DFT results

| Compound | Symmetry | Method | Result |
|---|---|---|---|
| CrNb | Pm-3m | DFT-PBEsol | DOS within ~0.2 eV of EF 0.835 states/eV per atom; average Fermi velocity 5.619 10⁵ m/s; shear modulus (VRH average) 65.99 GPa; E_VRH 180.1 GPa; C11 384.6 GPa; C12 140.4 GPa |
| Pb2VO4 | I4/mmm | DFT (r2SCAN) | DOS within ~0.2 eV of EF 0.228 states/eV per atom; spin polarization around the Fermi energy 99.76 %; max. atomic spin moment ms 0.916 μ_B |
| MgAg₃ | I4/mmm | DFT-PBEsol | DOS within ~0.2 eV of EF 0.282 states/eV per atom; average Fermi velocity 12.79 10⁵ m/s; directionally averaged bare plasma frequency 8.566 eV; unscreened plasma energy in the basal plane 8.449 eV; ωp ∥ c 8.795 eV; ρ × λ (directional average) 8.796 10⁻¹⁶ Ω m² |
| Ba₂Ag₂SnAs | P6̄m2 | hybrid DFT (HSE06) | DOS within ~0.2 eV of EF 0.382 states/eV per atom |